According to r2SCAN meta-GGA, SnAlTi6 (space group Pmm2, orthorhombic) has an electronic density of states near the Fermi level (within about 0.2 eV) of 0.879 states/eV per atom.
At the r2SCAN meta-GGA level, LaSr5N4 (space group C2/m, monoclinic) (remark: doubtful: the average over energy may be far from the value at the Fermi level itself, and can even change the other way) shows an electronic density of states near the Fermi level (within about 0.2 eV) of 0.288 states/eV per atom.
At the PBEsol+SOC level, In5Pd4Co (space group P4/mmm, tetragonal) shows an electronic density of states near the Fermi level (within about 0.2 eV) of 0.404 states/eV per atom, a largest atomic spin magnetic moment of 0.648 μB and a largest orbital moment magnitude on any atom of 0.052 μB.
According to rVV10, ZnGeTe (space group P3m1, trigonal) has an electronic density of states near the Fermi level (within about 0.2 eV) of 0.368 states/eV per atom and a ⟨v_F⟩ of 6.473 10⁵ m/s.
According to r2SCAN+rVV10, AlAgRu3Mo3 (space group Pmm2, orthorhombic) has an electronic density of states near the Fermi level (within about 0.2 eV) of 0.896 states/eV per atom.
According to DFT (PBEsol), NiPt2Co3Pd2 (space group I-4m2, tetragonal) (+0.75% biaxial strain in the (100) plane) (remark: doubtful: the cells may differ in a second way, such as a distortion that only some of them made, so their differences needn't come from the stated change) has an electronic density of states near the Fermi level (within about 0.2 eV) of 1.177 states/eV per atom.
At the OFR2 level, Sn2Zn2Sr (space group P2_1/m, monoclinic) shows an electronic density of states near the Fermi level (within about 0.2 eV) of 0.180 states/eV per atom.
According to r2SCAN meta-GGA, Cu2NiCo (space group P-6m2, hexagonal) has an electronic density of states near the Fermi level (within about 0.2 eV) of 0.601 states/eV per atom, a DOS spin polarization near E_F of -20.96 % and a largest atomic spin magnetic moment of 1.864 μB.